Simulation summary

(101)-oriented α-cristobalite SiO2 with a single-silanol surface concentration of 4.9 × 10¹⁴ cm⁻², Zr atom (bonded to 4 I, and to O of the surface) of intact adsorbed ZrI4, coverage = 0.61/nm2 by PBEsol ΔSCF on r2SCAN+rVV10 geometries (remark: not checked against measurements; less sure for a transition metal in a compound) -> core-level Zr 3d5/2 binding-energy shift (relative to Zr bonded to 4 I in gaseous ZrI4) -0.67 eV
the gas-phase dissociation nOctSH⁺ → CH3CH2CH2CH2CH2CH2CH2CH2 + SH⁺, parent molecule: 1-octanethiol by ωB97M-V//ωB97X-D3(BJ) (remark: not checked against measurements) -> dissociation energy at 0 K 4.88 eV
Ir(111) with adsorbed Ir(C2H4) by rev-vdW-DF2 (remark: this method missed its lab check) -> formation energy (against Ir(s), CH4(g) and H2(g)) 2.12 eV
zinc-blende GaAs in F-43m, B on Ga's site next to interstitial H, in its lowest form at each charge by DFT (r2SCAN) -> relaxation volume (charge -1, Fermi level at the valence band top) -12.2 Å³, relaxation volume (charge -1, Fermi level at the conduction band bottom) -30.0 Å³, slope of the formation energy with tensile biaxial strain in the (001) plane (charge -1, Fermi level at the valence band top) 63 meV/%, slope of the formation energy with tensile strain under uniaxial stress along [110] (charge -1, Fermi level at the valence band top, minimum over orientations) -1 meV/%, slope of the formation energy with tensile strain under uniaxial stress along [110] (charge -1, Fermi level at the valence band top, maximum over orientations) 64 meV/%
dimerized Si(100)-(2×1) surface saturated with one Cl atom per dimer atom, reaction B2H6 → B2H5* + H* (opening one of the surface's Si-Si bonds), in-plane cell area 1.18 nm² by r2SCAN+rVV10 (remark: not checked against measurements) -> reaction energy (from the separated reactants to the adsorbed products) 0.90 eV
gaseous APTES, name: (3-aminopropyl)triethoxysilane by ωB97X-D3(BJ) -> zero-point energy 8.974 eV
In-Ga-Zn oxide (amorphous, 3:1:1 metal atomic ratio), Ga atom (bonded to 5 O; to 4 O without the defect; 3.27 Å from the defect) at an O vacancy holding one H (charge -1; as H on metal; the missing O was bonded to 2 In and 1 Zn; nearest metals Ga at 1.1 Å, Zn at 1.8 Å, Zn at 2.0 Å, In at 3.3 Å and Zn at 3.4 Å) by LAK on r2SCAN geometries (remark: such values missed their lab check; a learned potential made the glass; it may ionize in a larger cell; metals trap two of the electrons, and in HSE06 such forms are almost never as stable as charge +1) -> quadrupole coupling C_Q of ⁷¹Ga 25.1 MHz
Gd in place of Hf at the 180° domain wall on (010) in polar orthorhombic (Pca21) Hf0.5Zr0.5O2, with the tetragonal pattern kept and the polar layers in register, cations ordered in planes that alternate along c, charge -1, defect at (0, 0, 0) of the non-polar parent's cell, one defect per 53 Å² of wall by r2SCAN on r2SCAN+rVV10 geometries (remark: not checked against measurements; uncorrected for its images' field, which can attract the wall) -> size of its energy difference between the two domains 0.000 eV
amorphous Ga2O3, Ga atom (bonded to 4 O; 3.66 Å from the defect) at an O vacancy holding one H (charge +1; as H on metal; the missing O was bonded to 3 Ga; nearest metals Ga at 1.9 Å, Ga at 2.2 Å, Ga at 2.3 Å, Ga at 3.3 Å and Ga at 3.7 Å) by LAK on r2SCAN geometries (remark: such values missed their lab check; a learned potential made the glass; the sign means little, as η is near 1) -> quadrupole coupling C_Q of ⁷¹Ga 17.0 MHz
single Al vacancy on Sc-terminated ScAl(111) (CsCl type), unreconstructed surface, lowest-energy termination by DFT-PBEsol (remark: the same calculation in r2SCAN missed its lab check on pure metals' adatoms; this ideal face wouldn't be stable in equilibrium) -> migration barrier 1.56 eV, activation energy of diffusion, formation plus migration (stoichiometric crystal at 300 °C) 2.67 eV
clean W(100), one impact of a neutral 15 eV He atom, incident along the normal, on a line that passes 1.27 Å from W at the top and 1.01 Å from W 1.5 Å below the top, slab at 0 K by r2SCAN molecular dynamics (remark: one trajectory, not a mean) -> greatest depth of the He (below the host's highest atom, negative above it) 0.41 Å, closest approach of the projectile to any W atom 1.16 Å, greatest recoil energy of any of the slab's W atoms 0.90 eV
monoclinic HfO2(-111) hydroxylated to 2.3 bridged and 2.3 terminal OH groups/nm², O atom (bonded to C and Si, and to Hf of the surface; one of 2 alike) of intact adsorbed Si(OEt)4, coverage = 0.76/nm2 by PBEsol ΔSCF on r2SCAN+rVV10 geometries (remark: its lab check passed, but had no case like this) -> core-level O 1s binding energy (from the vacuum level of the adsorbate-free surface, calibrated to one measured line) 536.84 eV, core-level O 1s binding-energy shift (relative to the substrate's own line) 1.49 eV
In-Ga-Zn oxide (amorphous, 2:1:1 metal atomic ratio), O atom (bonded to 2 Ga and 1 Zn; 3.11 Å from the defect) at an O vacancy (charge +2; the missing O was bonded to 2 In and 1 Ga; nearest metals In at 2.2 Å, Ga at 2.9 Å, Zn at 3.2 Å, In at 3.4 Å and Ga at 3.8 Å) by DFT (r2SCAN) (remark: not checked against measurements; a learned potential made the glass; without the cell's charged background, about 0.2 eV higher per unit of positive charge; with the core hole its sign may differ) -> initial-state O 1s binding-energy shift (relative to its element's mean in the defect-free film) 0.69 eV, initial-state O 1s binding-energy shift (relative to the same atom without the defect) 0.33 eV
MoO2Br2* dissociation to MoO2Br* + Br* on O/Mo(110) with 6.2 O atoms/nm², slab cell with a surface area of 1.12 nm² by optB88-vdW//rev-vdW-DF2 (remark: the same calculation in rev-vdW-DF2 missed its lab check on clean surfaces' barriers; the layer rearranges into a higher form than its reference, and a lower one may exist) -> energy of the transition state relative to the gas-phase reactant -3.71 eV, energy of the transition state less that on the clean surface, both relative to the gas 1.41 eV
dissociation of cyclic CH(SiH2)CHCHCHCH* into (Cp)* + SiH2* on Si-terminated NiSi2(111) by rev-vdW-DF2 (remark: not checked against measurements) -> reaction energy (each species adsorbed separately) 0.40 eV
gas-phase dissociative ionization e⁻ + W(NtBu)2 → W(NtBu)⁺ + NtBu + 2 e⁻ by ωB97M-V//ωB97X-D3(BJ) (remark: not checked against measurements; spin-contaminated) -> thermochemical threshold energy at 0 K 11.93 eV
clean Cu(111), reaction HfCp(NMe2)3 → C11H22HfN3* + H* (by C-H scission; HfCp(NMe2)3 = (cyclopentadienyl)tris(dimethylamido)hafnium) at a full inhibitor layer of 1-octanethiol (bound by OctSH → C8H17S* + ½ H2; 6.1 per nm²), less one molecule per cell,, supercell area 1.48 nm², p_gas = 10 Pa by transition-state theory on optB88-vdW//r2SCAN+rVV10 (remark: not checked against measurements; a lower path may exist; a surface atom is drawn up, over an unknown barrier; from a constrained structure, not a true saddle; the final products' energy is unknown; with estimated vibrations) -> log10 of the net rate per site in s⁻¹, ignoring competing reactions (150 °C) -57.6, log10 of the net rate per site in s⁻¹, ignoring competing reactions (250 °C) -47.1, log10 of the net rate per site in s⁻¹, ignoring competing reactions (350 °C) -39.9
gas-phase dissociation TaF5(py) → TaF4(py) + F, py: pyridine by B2GP-PLYP-D3(BJ)//ωB97X-D3(BJ) (remark: not checked against measurements) -> bond dissociation energy at 0 K 6.36 eV
hexagonal Ni3Sn, DFT-r2SCAN optimised crystal structure by r2SCAN+SOC + Boltzmann transport with a constant relaxation time (remark: the same calculation in r2SCAN missed its lab check on Hall coefficients for a constant mean free path; the mean Hall coefficient's sign depends on the scattering that is assumed; so anisotropic that a polycrystal's value can lie far from the mean) -> ordinary weak-field Hall coefficient at 295 K (negative if electron-like) (field along a) 0.228 ×10⁻¹⁰ m³/C, ordinary weak-field Hall coefficient at 295 K (negative if electron-like) (field along c) -1.93 ×10⁻¹⁰ m³/C, ordinary weak-field Hall coefficient at 295 K (negative if electron-like) (averaged over directions) -0.492 ×10⁻¹⁰ m³/C
β-silicon nitride in P6_3/m, No. 176, N-site Sb (Sb_N), nitrogen site having 3 silicon neighbours, mean distance 1.74 Å, excess of spin-up over spin-down worth 1 μB at charge -3 and 0 μB at charge -4 by DFT (r2SCAN) (remark: it has rearranged away from the named sites; one charge is never the lowest (negative U); an unsure charge correction; such values missed their lab check) -> relaxation energy (charge -3, from the geometry of charge -4) 0.80 eV, Huang Rhys factor (charge -3, from the geometry of charge -4) 35, effective phonon energy (charge -3, along the -3/-4 configuration coordinate) 18 meV, relaxation energy (charge -4, from the geometry of charge -3) 0.85 eV, Huang Rhys factor (charge -4, from the geometry of charge -3) 31, effective phonon energy (charge -4, along the -3/-4 configuration coordinate) 21 meV
the aqueous equilibrium HS2O3⁻ ⇌ S2O3²⁻ + H⁺, ligand, in any protonation state: thiosulfate by ωB97M-V/SMD//B3LYP-D4 with no outer waters and a literature proton hydration energy (remark: this method missed its lab check; the method's mean absolute error on like measurements is 3.0 log units) -> pKa at 25 °C 7.2, standard Gibbs energy of reaction at 25 °C 41.0 kJ/mol
elementary step CH2OH* → CHOH* + H* on the Si-terminated (011) surface of IrSi (axes b < a < c) by harmonic transition-state theory on rev-vdW-DF2 (remark: this method missed its lab check on barriers) -> log10 of the forward rate constant in s⁻¹ (200 °C) 8.4, log10 of the forward rate constant in s⁻¹ (300 °C) 9.3, log10 of the forward rate constant in s⁻¹ (400 °C) 9.9, log10 of the backward rate constant in s⁻¹ (300 °C, per site at unit coverages) 9.5
Os (osmium) in P6_3/mmc, No. 194, free-standing [10-10] nanowire (d = 1.65 nm), 72-atom repeat unit by RPBE on rescaled r2SCAN geometries (remark: this method missed its lab check on elements' work functions) -> work function 4.75 eV
HI on a free-standing MoS2 monolayer, coverage 0.72 × 10¹⁴ cm⁻², molecular state by r2SCAN+rVV10 (remark: not checked against measurements) -> adsorption energy (negative if bound) -0.20 eV
Hf(HBr)(NH2)Br adsorbate on the Hf/N-terminated HfN(100) facet by rev-vdW-DF2 (remark: the program warned about an electronic state) -> shortest bond from adsorbate Hf to surface N 2.08 Å, shortest bond from adsorbate Hf to surface Hf 3.07 Å, shortest bond from adsorbate Br to surface Hf 2.83 Å, shortest bond from adsorbate N to surface Hf 2.30 Å, longest Hf-Br bond length within the adsorbate 2.79 Å, Br-H bond length within the adsorbate 1.61 Å
exit-channel complex of the gas-phase RhF6 + Al(CH3)3 → Rh(CH3)F5 + Al(CH3)2F ligand exchange, quartet spin state by PBE0-D3(BJ)//ωB97X-D3(BJ) (remark: not checked against measurements) -> enthalpy at 298 K relative to the separated reactants -630.9 kJ/mol
In-Ga-Zn oxide (amorphous, 1:3:2 metal atomic ratio), O atom (bonded to 2 Ga and 1 Zn; 3.53 Å from the defect) at interstitial H (charge -1; as a hydroxyl; nearest metals Zn at 2.4 Å, In at 2.7 Å, In at 2.8 Å, Ga at 2.8 Å and Ga at 3.0 Å) by DFT (r2SCAN) (remark: such values missed their lab check; a learned potential made the glass; it may ionize in a larger cell; metals trap two of the electrons, and in HSE06 such forms are almost never as stable as charge +1; the sign means little, as η is near 1) -> quadrupole coupling C_Q of ¹⁷O 4.26 MHz, field-gradient asymmetry η 0.90
wurtzite zinc oxide in P6_3mc, No. 186, N-Zn pair (N_O–Zn_i), charge +2, spin 1/2, about C1 symmetry, nucleus: Zn with 3 O at 1.85 to 2.20 Å, 1 N at 1.97 Å and 2 Zn at 2.48 to 2.67 Å, 1.97 Å from the atom with the most spin by r2SCAN on HSE06 geometries -> net spin on the atom (in its Voronoi cell) 0.010 electrons
NbRh in Pmma, No. 51, single-crystalline, (100) top surface, I ∥ [010], specularity parameter p = 0 at all surfaces by PBEsol + a Boltzmann size-effect model (remark: not checked against measurements; its bulk resistivity comes from a calculation that missed its lab check; the lattice has imaginary phonons at 295 K in one or more functionals) -> square-wire resistivity at 295 K (5 nm wide) 41.0 μΩ cm, square-wire resistivity at 295 K (10 nm wide) 36.3 μΩ cm, square-wire resistivity at 295 K (20 nm wide) 33.8 μΩ cm
SiO2 on Si(001) (model 3), O atom (bonded to 2 Si at 1.65 to 1.66 Å with an angle of 156°; 1.9 Å from the defect's centre; at the interface) at a Si vacancy (charge 0; 0.6 Å into the Si from the interface) in a stack by PBEsol ΔSCF on HSE06 geometries (remark: atoms' shifts narrowly missed their lab check; one small model of the interface; includes a wider rearrangement of the stack; atoms move off their sites) -> core-level O 1s binding-energy shift (relative to the mean line inside the amorphous SiO2 without the defect) -1.07 eV, initial-state part of the O 1s shift (relative to the mean line inside the amorphous SiO2 without the defect) 0.24 eV, final-state (screening) part of the O 1s shift (relative to the mean line inside the amorphous SiO2 without the defect) -1.31 eV
interface-adjacent O vacancy in the Al2O3/4H-SiC(0001) heterostructure, depth 1.8 Å in a-Al2O3 from interface 2 with the C face (000-1) of 4H-SiC, site with 3 Al neighbours by TASK (remark: one site in one model; not converged with the cell's size; the same calculation in HSE06 missed its lab check) -> effective correlation energy U (charge -1) 0.36 eV
amorphous InGaZnO4 of low density (5.53 g/cm³), Ga atom (bonded to 4 O; 2.51 Å from the defect) at an O vacancy holding two H (charge +2; as one H on metal and a hydroxyl; the missing O was bonded to 1 In and 2 Ga; nearest metals Ga at 1.7 Å, In at 2.2 Å, Ga at 2.5 Å, Zn at 3.0 Å and Ga at 3.5 Å) by LAK on r2SCAN geometries (remark: such values missed their lab check; a learned potential made the glass) -> quadrupole coupling C_Q of ⁷¹Ga 18.1 MHz